Simulation summary

Compound	Space group	Case	Method	Remark	Result	experiment
rhombohedral NdAgSeTe	R-3m	-	r2SCAN0	-	maximum atom-resolved spin moment 2.743 Bohr magnetons	-
rhombohedral TaRu4NiAl2	R-3m	-	PBEsol+DMFT	-	largest persistent d-electron local moment in the paramagnet 0.164 Bohr magnetons; largest unscreened (instantaneous) d-shell local moment 1.478 Bohr magnetons; mass enhancement m*/m 1.311	-
modified spinel Mg2SiO4	-	+3.6% (001) biaxial strain	M06-2X	-	calculated minimum vertical band gap 9.515 eV	unstrained Mg2SiO4 (forsterite, Pnma): band gap 8.7 eV (300 K, normal-incidence specular reflectance)
rhombohedral Hg2STe	R3m	-	SevenNet-l3i5 (machine-learned potential)	-	V/N 31.9 Å³/atom	-
Zr3Co2Ga3	P-62m	-	PET-OMat-S (machine-learned potential)	-	C44 81.34 GPa; Poisson's ratio (Hill) 0.284; polycrystalline P-wave velocity 5.238 km s⁻¹; S-wave velocity of the polycrystalline material 2.875 km s⁻¹; Debye temperature (elastic) 371.7 K	-
tetragonal Mo3Al2	P4/mbm	-	LAK	-	reflectance (589 nm) 44.67 %; refractive index at 589 nm 3.503; extinction coefficient k at 589 nm 2.246; refractive index at 193 nm 1.395; extinction coefficient k at 193 nm 1.781	-
orthorhombic Zr2Co2Au	Immm	-	GGA-PBEsol	-	calculated Eg 0.00 eV	-
rhombohedral HNiOF	R3m	++−− spin pattern	HSE	-	maximum atom-resolved spin moment 1.738 Bohr magnetons; total energy relative to the ferromagnetically initialised calculation 6.265 meV per Ni atom	-
tetragonal Hf2TaTiCr8	P-4m2	-	MACE-MPA-0 (machine-learned potential)	-	B0 190 GPa	-
orthorhombic CuAgF2	Pmma	-	SevenNet-0 (machine-learned potential)	doubtful: it relaxed to a cell whose proportions differ from the given one's by over 8%	V/N 12.8 Å³/atom	-
rhombohedral Na2K2ZnBi2	R-3m	-	HSE	-	V/N 40.9 Å³/atom	-
cubic Mn4N	Pm-3m	-	r²SCAN	doubtful	orbital magnetic moment μL of the most magnetic species 0.002 Bohr magnetons	-
monoclinic Hf5Ti3Cr6	Pm	-	r²SCAN	-	V/N 16.2 Å³/atom	-
tetragonal NdOI	P4/nmm	-	r2SCAN+D3(BJ)	-	calculated Eg 1.53 eV	-
orthorhombic SrCaSc4O8	Amm2	fixed SrCaY4O8 cell	r²SCAN	-	average nearest-neighbor distance ⟨dNN⟩ 2.228 Å; mean distance d_avg of the 6 nearest atoms from the Sc site 2.249 Å	-
C	C2/m	+1% uniaxial strain along [100]	r²SCAN	-	harmonic mean of the directional hole effective masses 0.503 mₑ; E_strained − E_unstrained 2.069 meV per atom; σ_uniaxial (tensile > 0) 11.21 GPa	unstrained C (diamond, Fd-3m): hole mass 0.75 m_e (300 K, density-of-states)
rhombohedral GeSb2Se2Te2	R-3m	-	GGA-PBEsol	-	V/N 26.0 Å³/atom	-
monoclinic Ru7Ga3	C2/m	-	PBEsol+DMFT	-	calculated Eg 0.00 eV	-
tetragonal Pd6SbTe2	I4mm	under 5 GPa pressure	GGA-PBEsol	-	DOS near EF (about ±0.2 eV) 0.597 states/eV per atom	-
tetragonal CaBi2S4	I422	-	GW (G0W0@HSE06)	-	calculated Eg 1.02 eV	-
monoclinic CrRuFe2P4	Pm	-	LDA	-	calculated Eg 0.00 eV	-
monoclinic La3Ru2Ga3	C2/m	-	PET-OMat-S (machine-learned potential)	-	B0 62 GPa	-
Au2NbSe	R-3m	-	r²SCAN	-	ΔEf 0.22 eV atom⁻¹	-
Ge6Se5Te	C2/m	+1% uniaxial strain along [010]	BEEF-vdW	-	V/N 25.3 Å³/atom	-
inverse spinel Mg2TiO4	Imma	+1.5% (010) biaxial strain	GGA-PBEsol	-	calculated minimum vertical band gap 2.523 eV	-
tetragonal NaAlSe2	I-42d	-	GGA-PBEsol	-	calculated Eg 2.53 eV	-
rhombohedral KNa2YCl6	R3	+1.5% (0001) biaxial strain	HSE	-	unit-cell edge length a 7.261 Å; lattice parameter c 19.24 Å; density ρ 2.192 g cm⁻³; average nearest-neighbor distance ⟨dNN⟩ 2.728 Å; shortest bond length from Y to its first coordination sphere 2.651 Å; maximum distance from Y to its first-shell neighbors 2.654 Å	-
Ta2SiC	P63/mmc	on the lattice of Zr2SiC	LAK	-	DOS near EF (about ±0.2 eV) 0.368 states/eV per atom	-
RbCaSbBr6	P-31c	-	HSE	-	ΔEf -1.53 eV atom⁻¹	-
Au5PbGe	P4/mmm	-	r²SCAN	-	DOS near EF (about ±0.2 eV) 0.317 states/eV per atom; C11 110.0 GPa; C12 91.29 GPa; C13 90.11 GPa; C33 126.9 GPa; C44 -1.92 GPa	-
tetragonal AuPbSeF	P4/nmm	fixed AgPbSeF cell	HSE	-	calculated minimum vertical band gap 1.696 eV; harmonic mean of the directional hole effective masses 0.392 mₑ	-
inverse perovskite Sc3InN	-	-	PET-OMat-S (machine-learned potential)	-	ΔEf -1.15 eV atom⁻¹	-